First-principles data

According to r2SCAN+U, CsCuWMo$_2$O$_{10}$ (No. 11) has a formation energy of -1.9 eV/atom.

At the HSE06 level, K$_2$TaNbO$_6$ (No. 99) shows a formation energy of -2.7 eV/atom.

At the rev-vdW-DF2 level, CsZr3Te2 (P4/nmm) shows a formation energy of -0.7 eV/atom.

At the HSE06 level, PdF$_2$ (No. 205) shows a formation energy of -1.4 eV/atom. Measurements on it find a formation enthalpy of -495 kJ/mol (cubic (fluorite-type)).

According to r²SCAN, Ba$_2$PtH$_4$ (No. 57) has a formation energy of -0.7 eV/atom.

At the r²SCAN level, Y$_2$Hf$_2$N$_3$F$_2$ (No. 166) shows a formation energy of -2.5 eV/atom.

At the r²SCAN level, NaCa5Nb6O19 (C2) shows a formation energy of -3.1 eV/atom.

According to r²SCAN, IrPd2TlAl2 (P4/nmm) has a formation energy of -0.7 eV/atom.

At the r2SCAN+rVV10 level, Ba$_3$NiScGeO$_4$ (No. 129) shows a formation energy of -2.6 eV/atom.

At the r²SCAN level, NiTh2S4 (P21) shows a formation energy of -1.9 eV/atom.

According to r²SCAN, Mg$_5$Ta$_4$O$_{15}$ (No. 1) has a formation energy of -3.0 eV/atom.

According to r²SCAN, SiC (No. 166) has a formation energy of -0.2 eV/atom. Experimentally, SiC (cubic, beta, F-43m) has a formation enthalpy of -65.3 kJ/mol, or -0.338 eV/atom (298.15 K).

According to BEEF-vdW, La$_2$Pd (No. 12) has a formation energy of -0.5 eV/atom.

According to r2SCAN+U, Ba7CaCu4Ir4O24 (P2) has a formation energy of -1.9 eV/atom.

According to r²SCAN, LaHoSiO$_4$Te (No. 57) has a formation energy of -3.2 eV/atom.

At the r²SCAN level, KHf$_2$BTe$_2$ (No. 164) shows a formation energy of -0.9 eV/atom.

At the r2SCAN+rVV10 level, MoIn$_{26}$P$_{27}$ (No. 216) shows a formation energy of -0.3 eV/atom.

At the r²SCAN level, Ti$_2$TcAl (No. 51) shows a formation energy of -0.6 eV/atom.

At the r2SCAN+rVV10 level, Ta$_2$SiTe$_2$Se$_2$ (No. 14) shows a formation energy of -0.6 eV/atom.

According to r2SCAN+rVV10, Sr$_2$CaO$_3$ (No. 70) has a formation energy of -3.1 eV/atom.

At the r2SCAN+rVV10 level, Na$_6$TlTe$_2$ (No. 156) shows a formation energy of -0.7 eV/atom.

At the r²SCAN level, Cu$_5$Au$_3$Te (No. 63) shows a formation energy of 0.0 eV/atom.

At the r²SCAN level, Sc2WO6 (P321) shows a formation energy of -3.2 eV/atom.

At the r²SCAN level, CuHgBe$_5$AlTe$_8$ (No. 111) shows a formation energy of -0.4 eV/atom.

At the r2SCANh level, Hf$_2$N$_2$Po (No. 137) shows a formation energy of -1.6 eV/atom.

At the r²SCAN level, ZrFeSn (No. 216) shows a formation energy of -0.2 eV/atom.

According to r2SCAN+rVV10, Ag$_2$MgNb$_2$O$_4$F$_6$ (No. 14) has a formation energy of -2.7 eV/atom.

According to r2SCAN+rVV10, CdAl$_4$As$_4$Te (No. 82) has a formation energy of -0.5 eV/atom.

According to HSE06, CuMg$_{30}$AlO$_{32}$ (No. 123) has a formation energy of -2.7 eV/atom.

At the r²SCAN level, YMgWO5 (Pbam) shows a formation energy of -3.0 eV/atom.

According to r²SCAN, Mg$_3$Nb$_2$O$_8$ (No. 14) has a formation energy of -2.9 eV/atom.

At the r²SCAN level, seifertite (SiO$_2$) (No. 60) shows a formation energy of -2.8 eV/atom. Measurements on SiO2 (α-tridymite) find a formation enthalpy of -909.06 kJ/mol (298 K).